Computed values

formula	symmetry	system	method	remark	result
Al3YN4	#8	-	r²SCAN with HSE06 band edges	only lower bounds	p type limit above valence band 0.94 eV; n type limit below conduction band -0.29 eV
TiCrAl6	P4/mmm	(100) surface, ending in TiAl3 over CrAl3	DFT (r2SCAN)	-	work function 4.38 eV
HfO2	Pca21	Sr on Hf's site next to Ta on Hf's site	PBE0	the host may rearrange around Sr_Hf–Ta_Hf(+2); the host may rearrange around Sr_Hf–Ta_Hf(+1)	transition level above valence band (+2/+1) 0.95 eV
beta-Ga2O3	-	Be_Ga-Li_Ga associate	hybrid DFT (HSE06)	the host may rearrange around Be_Ga–Li_Ga(+1)	net spin moment (charge +1) 2 μB
MgTe0.622Se0.378	#216	substitutionally disordered alloy	hybrid DFT (HSE06)	-	calculated band gap 3.09 eV
low-temperature monoclinic BiBaO3	#14	V_Ba center, in the growth that favours it most	r²SCAN with HSE06 band edges	-	formation energy with Fermi level in mid gap 2.04 eV
C9H9ClCuN5	#2	(100)-oriented surface, H (out of CNH) termination above C (out of CH), 2 H (out of C2H3), C2H (out of C2H3), H (out of CH), C, CN (out of CNH) and N, from the bulk band edges	hybrid DFT (HSE06)	-	electron affinity 1.89 eV
zircon-type HfSiO4	-	migration of the F_O–V_O pair, q=+3	hybrid DFT (HSE06)	The guest and the vacancy have formal charges of one sign, so they may repel, and be kept together only by the definition; The r2SCAN search in 324 sites also met a path whose top is at only about 1.7 eV	migration barrier (in all three dimensions) 2.53 eV; top of the highest hop in which the guest moves 2.50 eV
BaCaCoN2	C2/m	(100) surface, ending in N over Ba, from the bulk band edges	hybrid DFT (HSE06)	The ionisation energy lies outside the usual range, so it may be wrong	electron affinity 0.93 eV
Li4P2S6	#164	Br_S center, site 6i at 0.23 0.77 0.24	r²SCAN with HSE06 band edges	-	transition level above valence band (+1/0) 1.93 eV; transition level below conduction band (+1/0) 1.79 eV; transition level above valence band (0/-1) 2.34 eV; transition level below conduction band (0/-1) 1.39 eV
SrBa3O4	#65	(201)-oriented surface, SrBa3O4 termination above SrBa3O4	DFT (r2SCAN)	-	tensile surface stress averaged over directions 1.6 N/m
Zr2La2O7 pyrochlore	-	F_O center, site 48f at 0.42 0.12 0.12, in the growth that favours it most	r²SCAN with HSE06 band edges	-	formation energy with Fermi level at valence band top (charge +1) -4.14 eV
Ca3Ge2P4	#14	(010)-oriented surface, Ca2P termination above P, from the bulk band edges	hybrid DFT (HSE06)	-	ionization potential 4.64 eV
Bi2GeSe4	#166	-	r²SCAN+rVV10	-	layer electron affinity 4.83 eV; layer thickness between outermost nuclei 10.26 Å; layer strain when freed -0.3 %; layer spacing in the crystal 13.04 Å; shortest contact between layers 3.67 Å
clinopyroxene CaZnGe2O6	C2/c	Ca vacancy, in the growth that favours it most	r²SCAN with HSE06 band edges	further charges may be stable	formation energy with Fermi level at valence band top (charge +2) 4.04 eV; formation energy with Fermi level at valence band top (charge 0) 5.11 eV; formation energy with Fermi level at valence band top (charge -1) 5.36 eV; formation energy with Fermi level at valence band top (charge -2) 6.88 eV
chalcopyrite InAgS2	#122	Sr_Ag center	hybrid DFT (HSE06)	-	transition level above valence band (+1/0) 1.51 eV; transition level below conduction band (+1/0) 0.02 eV
PbTi3O7	P21/m	(100) surface, ending in half a plane of Pb over O, from the bulk band edges	DFT (r2SCAN)	-	electron affinity 3.20 eV
NiBaO2	#63	Ba diffusion via vacancies, ion charge: 2, path: the easiest that leads in all three directions	r²SCAN+U on a learned potential's paths	-	migration barrier in all three directions 1.98 eV
YSeO3F	#11	N_O center, site 2e at 0.08 0.25 0.48, in the growth that favours it most	r²SCAN with HSE06 band edges	-	formation energy with Fermi level at valence band top (charge +1) 2.30 eV; formation energy with Fermi level at valence band top (charge 0) 4.19 eV; formation energy with Fermi level at valence band top (charge -1) 6.56 eV
ScGdO3	#206	substitutionally disordered alloy	DFT (r2SCAN)	-	volume 13.7 Å³/atom
4H-SiC	P63mc	P on C's site next to S on C's site	DFT (r2SCAN)	at or just beyond a band edge in HSE06	transition level above valence band (0/-1) 2.79 eV
ZnCuYAs2	#156	(10-12)-oriented surface, As termination above Zn, from the bulk band edges	DFT (r2SCAN)	-	electron affinity 3.92 eV
AlFeSm3S7	#173	(10-10)-oriented surface, a half-occupied layer of Fe termination above 2 S	DFT (r2SCAN)	4f moments left out	moment within spheres of topmost atoms (Fe) 3.07 μB
MoY6O12	#148	C_O center, site 18f at 0.03 0.22 0.4	r²SCAN with HSE06 band edges	further charges may be stable	emission width at 300 K (hole capture at charge +3) 0.59 eV